{"formula": "AlN", "case": "Al(i) center, in the q = +1 charge state", "xc": "r2SCAN", "Bader charge of Al (one atom 0.0 Å from the defect's centre) [e]": 0.97, "Bader charge of N (one atom 1.8 Å from the defect's centre) [e]": -2.40, "Bader charge of N (mean over 2 atoms 1.9 Å from the defect's centre) [e]": -2.46, "Bader charge of Al (one atom 2.4 Å from the defect's centre, the lower in value of 2 sorts there) [e]": 2.31, "Bader charge of Al (mean over 4 atoms 2.4 Å from the defect's centre, the higher in value of 2 sorts there) [e]": 2.38, "Bader charge of Al (one atom 2.5 Å from the defect's centre) [e]": 2.39}
{"formula": "pristine α-Al2O3(0001)", "case": "surface Al atom (bonded to 3 O, and to F of the adsorbate; 0.2 Å above the adsorbate-free surface's top heavy atom) beside intact adsorbed CF3COOH, at a coverage of 0.73/nm²", "xc": "r2SCAN on r2SCAN+rVV10 geometries", "remark": "at best metastable, as a reacted form is lower; a bond of the surface opens", "Bader charge of Al (ground state) [e]": 2.48, "Bader charge of Al (with the core hole, counting its charge) [e]": 2.98}